Formula	Space group	Theory	Result
Ga2Ni2Sc	I4/mmm	DFT-r2SCAN	volume-normalised absorption cross-section of a small spherical particle in water over 400–700 nm 20 μm²/μm³; volume-normalised absorption cross-section of a small spherical particle in water over 700–1350 nm 6.3 μm²/μm³
C14 Laves phase DyMg2	P63/mmc	DFT-r2SCAN	formation energy per atom -0.10 eV per atom
STh	Fm-3m	DFT-r2SCAN	Im ε_inter at ħω = 3 eV 2.8; Im ε_inter at ħω = 5 eV 1.5
In2MgTe4	I-42m	r²SCAN with spin–orbit coupling	energy separation of the spin-split valence bands 0.00 meV; spin-splitting parameter α of the valence band 0.18 eV Å; spin-splitting energy ΔE (CB) 0.00 meV; conduction-band spin-splitting coefficient α 0.25 eV Å
TlPbLaBr6	P-31c	DFT-r2SCAN	r²SCAN bandgap excluding SOC 3.59 eV
Y2ScAu6	C2/m	DFT-r2SCAN	mean Y Bader volume 14.1 Å³; mean Sc Bader volume 11.0 Å³; mean Au Bader volume 24.0 Å³
Mg3NZr3	Fd-3m	DFT-r2SCAN	saturation magnetization 0.090 T; degree of spin polarisation at the Fermi energy -17 %
Au4BiSbSn2	I4/mmm	DFT-r2SCAN	atomic volume 23.7 Å^3/atom